Simulation summary

At the RPBE//r2SCAN+rVV10 level, the reaction GeH4(g) → GeH3* + H* (dissociative adsorption) at the two atoms of one dimer (bare Si and bare Si) on otherwise H-covered Si(001)-2×1 (2.36 nm² cell) (remark: not checked against measurements) shows an adsorption energy before reaction (negative if bound) of 0.03 eV and a reaction energy (from the separated reactants to the product) of -1.92 eV.
According to ωB97M-V//r2SCAN+rVV10, the ligand transfer O* + Htfac → O-H* + tfac* (tfac = trifluoroacetylacetonate), which hands tfac to a top Si atom (originally bonded to 4 O) on amorphous SiO2 with 1.4 free OH per nm² (1.45 nm² cell) (remark: not checked against measurements; one patch of a glass that a learned potential made; the site is in a strained three-membered ring; the surface is metastable, as it has a lower form) has an adsorption energy before reaction (negative if bound) of -0.65 eV and a reaction energy (from the separated reactants to the product, in the surface's lowest form found) of -1.53 eV.